Computed values

Within r²SCAN, MgLaAg2Ga2 (P-3m1) is found to have a lowest zone-center optical phonon frequency (negative if imaginary) of 65.15 cm^-1.
Zr<sub>2</sub>VAl<sub>3</sub> (R-3m, No. 166) (-1.2% uniaxial strain along [0001]) was studied in HSE06 (remark: doubtful), where its lowest zone-center optical phonon frequency (negative if imaginary) equals 136.9 cm^-1.
Within PBEsol, HfPdZnSi2 (I-4m2) is found to have a lowest zone-center optical phonon frequency (negative if imaginary) of 113.8 cm^-1, a phonon-limited in-plane resistivity ρ<sub>ab</sub> at 300 K of 35.66 μΩ·cm, a c-axis resistivity due to electron-phonon scattering at 300 K of 44.74 μΩ·cm, an electron-phonon coupling parameter of 0.399 and an average distance an electron travels between collisions at 300 K of 7.900 nm.
TaS<sub>2</sub> (R-3m, No. 166) (-0.8% uniaxial strain along [1-100]) was studied in LDA, where its lowest zone-center optical phonon frequency (negative if imaginary) equals 225.2 cm^-1.
Within r²SCAN, VTl<sub>2</sub>F<sub>4</sub> (I4/mmm, No. 139) (+0.8% biaxial strain in the (001) plane) is found to have a lowest zone-center optical phonon frequency (negative if imaginary) of 34.18 cm^-1.
MgWS<sub>4</sub> (P2/c, No. 13) (-4.5% biaxial strain in the (100) plane, other dimensions held) was studied in PBEsol, where its lowest zone-center optical phonon frequency (negative if imaginary) equals 19.83 cm^-1.
Within r²SCAN, Hg<sub>3</sub>NI<sub>3</sub> (Pm, No. 6) is found to have a lowest zone-center optical phonon frequency (negative if imaginary) of 15.03 cm^-1.
Ti<sub>3</sub>Zn<sub>2</sub>Ge (P4/mmm, No. 123) was studied in PBEsol, where its lowest zone-center optical phonon frequency (negative if imaginary) equals 94.90 cm^-1.
CuNiSi<sub>4</sub> (R-3m, No. 166) was studied in PBEsol, where its lowest zone-center optical phonon frequency (negative if imaginary) equals 84.98 cm^-1.
Within HSE06, MoIr5 (Cmmm) is found to have a lowest zone-center optical phonon frequency (negative if imaginary) of 93.29 cm^-1.
Hf<sub>3</sub>S<sub>2</sub>Se<sub>2</sub>Te<sub>2</sub> (P3m1, No. 156) was studied in r2SCAN+D3(BJ), where its lowest zone-center optical phonon frequency (negative if imaginary) equals 16.43 cm^-1.
Within rVV10, SiGeS<sub>2</sub>Se<sub>2</sub> (P-3m1, No. 164) is found to have a lowest zone-center optical phonon frequency (negative if imaginary) of 26.28 cm^-1.
Within r²SCAN, wurtzite MgTe is found to have a lowest zone-center optical phonon frequency (negative if imaginary) of 41.86 cm^-1, a mean phonon thermal conductivity κ<sub>ph</sub> at a temperature of 300 K of 16.17 W/(m K), a lattice thermal conductivity κ<sub>⊥</sub> (normal to c) at 300 K of 15.12 W/(m K) and an isotropic average of the lattice thermal conductivity tensor at 300 K in the absence of isotopic disorder of 17.10 W/(m K).
KAg<sub>2</sub>SbSe<sub>4</sub> (I-42m, No. 121) (-0.5% biaxial strain in the (100) plane) was studied in PBEsol, where its lowest zone-center optical phonon frequency (negative if imaginary) equals -25.44 cm^-1.
BaYF<sub>5</sub> (P4/mmm, No. 123) (-2.25% biaxial strain in the (001) plane, other dimensions held) was studied in r2SCAN+D3(BJ), where its lowest zone-center optical phonon frequency (negative if imaginary) equals 104.6 cm^-1, its ⟨ε<sub>∞</sub>⟩ equals 2.597, its direction-averaged n(0) equals 1.611 and its birefringence Δn (n<sub>e</sub> − n<sub>o</sub>) equals -0.021.
Within PBEsol, Mg<sub>2</sub>HfGeSe<sub>6</sub> (R3, No. 146) is found to have a lowest zone-center optical phonon frequency (negative if imaginary) of 49.90 cm^-1.
Pb<sub>2</sub>HgSTe<sub>2</sub> (Imm2, No. 44) was studied in r²SCAN, where its lowest zone-center optical phonon frequency (negative if imaginary) equals -52.16 cm^-1.
Within PBEsol, CsYTeSe (R3m, No. 160) is found to have a lowest zone-center optical phonon frequency (negative if imaginary) of 55.87 cm^-1, a ⟨ε<sub>∞</sub>⟩ of 6.471, a direction-averaged n(0) of 2.544 and a birefringence Δn (n<sub>e</sub> − n<sub>o</sub>) of -0.280.
CsPdO<sub>6</sub>Br (P312, No. 149) was studied in LDA, where its lowest zone-center optical phonon frequency (negative if imaginary) equals 59.67 cm^-1, its ⟨ε<sub>∞</sub>⟩ equals 5.045 and its direction-averaged n(0) equals 2.246.
TaNb<sub>2</sub>Si<sub>3</sub>C<sub>6</sub> (P3m1, No. 156) was studied in PBEsol, where its lowest zone-center optical phonon frequency (negative if imaginary) equals 46.03 cm^-1, its phonon-limited in-plane resistivity ρ<sub>ab</sub> at 300 K equals 74.02 μΩ·cm, its c-axis resistivity due to electron-phonon scattering at 300 K equals 378.3 μΩ·cm, its electron-phonon coupling parameter equals 0.547 and its average distance an electron travels between collisions at 300 K equals 2.833 nm.
BC8 Si was studied in PET-OMAD-S (machine-learned potential), where its lowest zone-center optical phonon frequency (negative if imaginary) equals 107.0 cm^-1.
Cu<sub>3</sub>VS<sub>3</sub>Se (R3m, No. 160) was studied in PBEsol, where its lowest zone-center optical phonon frequency (negative if imaginary) equals 88.23 cm^-1, its ⟨ε<sub>∞</sub>⟩ equals 7.914 and its direction-averaged n(0) equals 2.813.
Within PBEsol, YSc<sub>3</sub>In<sub>2</sub>N<sub>6</sub> (P3m1, No. 156) (+1.5% biaxial strain in the (10-10) plane) is found to have a lowest zone-center optical phonon frequency (negative if imaginary) of 68.97 cm^-1.
Within HSE06, RuO<sub>2</sub> (P4<sub>2</sub>/mnm, No. 136) (-0.75% biaxial strain in the (001) plane) is found to have a lowest zone-center optical phonon frequency (negative if imaginary) of 201.1 cm^-1.